First-principles data

1. MgNa$_{2}$Te$_{2}$ (Ibam): r2SCAN+rVV10 magnetic moment 0.00 μ_B/atom
2. Ca$_{5}$GeSi$_{2}$ (I4/mcm): PBEsol magnetic moment 0.00 μ_B/atom